{"compound": "(3NH2 + NH3)/GaN(0001) with one adsorbate on each top-layer Ga", "system": "surface N atom (bonded to 2 H and Ga; accepting 2 H bonds from N, donating 2 H bonds to N; level with the surface's top heavy atom; one of 9 alike)", "method": "r²SCAN+rVV10", "remark": "the slab has an unscreened polarization field", "nitrogen–hydrogen bond length [Å]": 1.02, "nitrogen–gallium bond length [Å]": 1.92, "closest H···acceptor contact distance in hydrogen bonds received from N–H groups [Å]": 2.04, "shortest donated H···N hydrogen-bond length [Å]": 2.27}
{"compound": "ruthenium monovacancy on the mixed ruthenium–silicon termination of CsCl-type RuSi(110)", "system": "unreconstructed surface", "method": "PBEsol + transition-state theory with r²SCAN vibrations", "remark": "the same calculation in r2SCAN missed its lab check on pure metals' adatoms", "log10 of the single-defect diffusivity transverse to [001] in cm² s⁻¹ at 300 °C": -30.7, "log10 of the mass-transfer surface diffusivity δ_s·D_s in cm^3/s across [001] at 100 °C, stoichiometric composition": -60.3, "log10 of the mass-transfer surface diffusivity δ_s·D_s in cm^3/s across [001] at 300 °C, stoichiometric composition": -42.4, "log10 of the mass-transfer surface diffusivity δ_s·D_s in cm^3/s across [001] at 400 °C, stoichiometric composition": -37.4}
{"compound": "otherwise hydrogen-covered silicon (110) face", "system": "band of the bend of SiH bonded to three Si (4 modes per cell) at the reacting site after the step SiH3Cl(g) → SiH3* + Cl* (at two bonded surface atoms (bare Si and bare Si)), 1.3 nm² surface cell", "method": "r²SCAN+rVV10", "remark": "the product may have lower forms", "harmonic wave number of the lowest-energy mode in the band [1/cm]": 599, "maximum harmonic wavenumber among the band's modes [1/cm]": 660}
{"compound": "one lithium atom on an unsupported 1H-WSe2 monolayer with a pair of selenium vacancies stacked directly above one another in the two faces", "system": "as-landed position, N_sheet = 79 with PBC", "method": "HSE06+rVV10 on r²SCAN+rVV10 geometries", "ε_HOMO relative to E_vac on the atom's side [eV]": -4.65, "absolute LUMO level on the vacuum scale, atom side [eV]": -3.78}
{"compound": "gaseous WOF2", "system": "name: difluorooxotungsten", "method": "binary-encounter-Bethe (BEB) theory on Hartree-Fock orbitals with an ωB97M-V threshold", "remark": "not checked against measurements; Hartree-Fock's electronic state may differ from DFT's", "maximum total EI cross section [Å²]": 7.14, "electron energy at the peak of the ionisation cross section [eV]": 102}
{"compound": "gas-phase dissociation WO(NMe2) → W(NMe2) + O", "method": "B2GP-PLYP-D3(BJ)//ωB97X-D3(BJ)", "remark": "not checked against measurements", "bond dissociation energy at 0 K [eV]": 7.46}
{"compound": "aqueous-phase rupture of the Si–O linkage in Si(OH)F2-OSiH3, a cluster mimicking SiO2, by HF2⁻ in the presence of NH4⁺", "system": "3 extra explicit H2O, [preassociated etchant] = 1 M, associative mechanism", "method": "r²SCAN-D4/SMD//B3LYP-D4", "remark": "this method missed its lab check", "effective activation Gibbs energy at 25 °C (maximum rise above the lowest preceding minimum, reactants included) [kJ/mol]": 36.8, "common logarithm of the transition-state theory (TST) rate per bond per second with 1 molar pre-associated etchant at 25 °C": 6.3}
{"compound": "F on O's site in amorphous In-Ga-Zn oxide (In:Ga:Zn = 1:2:1)", "system": "charge +1, as a fluoride ion, with F bonded to Ga at 2.06 Å, Zn at 2.09 Å, In at 2.21 Å", "method": "r2SCAN", "remark": "a learned potential made the glass", "harmonic wavenumber of the highest localised defect vibration (host immobilised) [1/cm]": 363, "Bader charge on that F atom [e]": -0.80}
{"compound": "zinc-blende SiGe", "space_group": "No. 216", "system": "nickel hopping between interstitial positions, an ordered alloy, path: the lowest for long-range travel, charge 0", "method": "HSE06", "remark": "not checked against measurements", "lowest principal value of the migration dipole tensor, P_saddle − ⟨P_ground⟩ with the ground state averaged over its orientations (positive when it dilates the lattice) [eV]": -3.0, "ΔP_2 (ΔP_1 ≤ ΔP_2 ≤ ΔP_3), principal values of the saddle-point elastic dipole minus the orientation-averaged ground-state dipole, positive = expansive [eV]": -1.2, "maximum eigenvalue of the elastic dipole difference P_saddle − ⟨P_gs⟩, with ⟨ ⟩ the average over orientations (positive = expansive) [eV]": -0.4}
{"compound": "lone rhodium adatom at an A step on Rh(111) whose edge has titanium in every second site", "method": "transition-state theory on r²SCAN+rVV10 with PBEsol's prefactor", "remark": "this method missed its lab check on barriers; the program warned about an electronic state; the slab's magnetism may be an artefact; the added element's arrangement is assumed", "Γ_edge per path for hops along the step foot at 25 °C [s⁻¹]": 0.015, "Γ_edge per path for hops along the step foot at 100 °C [s⁻¹]": 12, "Γ_edge per path for hops along the step foot at 250 °C [s⁻¹]": 23000, "Γ_edge per path for hops along the step foot at 400 °C [s⁻¹]": 1.6e+06}
{"compound": "clean Si(001)-(2×1) with its surface layer replaced by As", "system": "reaction 2 As (top layer) → As2(g) + a dimer vacancy (desorption of a group V dimer) at the two atoms of one dimer (bare As and bare As), 2.36 nm² supercell", "method": "HSE06-D3(BJ)//r²SCAN+rVV10", "remark": "not checked against measurements; for the first to leave a perfect terrace; its electronic state is in doubt; no saddle was found", "E_a [eV]": 6.96}
{"compound": "gaseous GeMe2(SMe)", "system": "name: (methanethiolato)dimethylgermanium", "method": "ωB97M-V//ωB97X-D3(BJ)", "remark": "not checked against measurements", "adiabatic electron affinity [eV]": 1.72}